With r2SCAN meta-GGA, we obtain for Ti₂P₂O₉ in P2₁/c, #14 (+1.6% uniaxial strain along [010], other dimensions held) an E(ε) − E(0) of 1.084 meV per atom and a tension-positive uniaxial stress of 1.468 GPa.

With DFT (PBEsol), we obtain for AgCuO₂ in P2₁/c, #14 (+3.6% shear strain between [100] and [010]) an E(ε) − E(0) of 1.936 meV per atom and a τ of 1.514 GPa.

With DFT (PBEsol), we obtain for half-Heusler YNiBi in F-43m (-1% biaxial strain in the (001) plane) an E(ε) − E(0) of 3.027 meV per atom and an average in-plane stress (tensile positive) of -2.182 GPa.

With r2SCAN meta-GGA, we obtain for gamma-tungsten oxide (W₁₈O₄₉) (+0.75% biaxial strain in the (001) plane) (remark: doubtful) an E(ε) − E(0) of 2.291 meV per atom.